First-principles data

| compound | symmetry | functional | result |
|---|---|---|---|
| chalcopyrite ZnSiSb2 | - | r2SCAN+rVV10 | elastic constant (C11) 92.3 GPa; elastic constant (C12) 42.5 GPa; elastic constant (C13) 44.0 GPa; elastic constant (C33) 90.9 GPa; elastic constant (C44) 45.5 GPa; elastic constant (C66) 44.5 GPa |
| K3PuNb2O9 | P-3m1, trigonal | r2SCAN shifted to the HSE06 gap | refractive index at long wavelengths 2.19; electronic permittivity 4.82; refractive index at 589 nm 2.29; birefringence at long wavelengths 0.009; birefringence at 589 nm 0.014; onset of direct absorption at 1 per μm 3.28 eV |
| Nb10Ge6C | P-31m, trigonal | r²SCAN | electrons per atom (filled shells, C 2p) 3.2; band centre from the Fermi level (filled shells, C 2p) -4.48 eV |
| Zn3GaO4 | I-42m, tetragonal | r²SCAN | electrons per atom (filled shells, O 2p) 5.2; band centre from the Fermi level (filled shells, O 2p) -6.99 eV |
| C34H32N4O8Zn2 | P-1 | r2SCAN+rVV10 | volume 9.2 Å³/atom |
| Li3Al2VO6 | C2/m, monoclinic | r2SCAN+U | energy of formation -2.83 eV/atom |
| KLiP2O6 | C2/c | r2SCAN shifted to the HSE06 gap | refractive index at long wavelengths 1.51; electronic permittivity 2.29; refractive index at 589 nm 1.52; birefringence at long wavelengths 0.013; birefringence at 589 nm 0.013; Abbe number 84 |
| CsV3O6(TeO3)2 | P63 | r²SCAN | distance to the next valence band 0.00 eV |